First-principles data

Task: estimate the DD-PBE0 on HSE06 geometries result for Sb on Si's site next to Zn on Si's site in diamond cubic Si (Fd-3m) (charge 0, spin 1/2, about Cs symmetry, nucleus: Si with 4 Si at 2.35 to 2.36 Å, 3.79 Å from the atom with the most spin, mean of 2 alike, the lower in isotropic coupling's size of 2 such) (remark: probably depends on the cell's size).
Answer: net spin within the atom's Voronoi cell 0.014 electrons

Q: What does HSE06 give for a cobalt-for-hafnium substitution in monoclinic HfO2 (charge 0, spin 5/2, about C1 symmetry, nucleus: Hf with 7 O at 2.04 to 2.24 Å, 3.78 Å from the atom with the most spin) (remark: a lower, rearranged state exists)?
A: The net spin within the atom's Voronoi cell is 0.009 electrons, the integrated s spin density inside the atomic PAW sphere is 0.001 electrons, the p contribution to the site's PAW-sphere spin magnetisation is 0.001 electrons and the atomic d spin population ρd (PAW sphere) is 0.006 electrons.

Task: estimate the HSE06 result for a tungsten-for-silicon substitution in 4H-SiC (4H polytype, charge +1, spin 1/2, on the quasi-cubic site of Si, about Cs symmetry, nucleus: Si with 4 C at 1.87 to 1.90 Å, 3.14 Å from the atom with the most spin, mean of 2 alike).
Answer: net spin within the atom's Voronoi cell 0.008 electrons, integrated s spin density inside the atomic PAW sphere 0.002 electrons and p contribution to the site's PAW-sphere spin magnetisation 0.003 electrons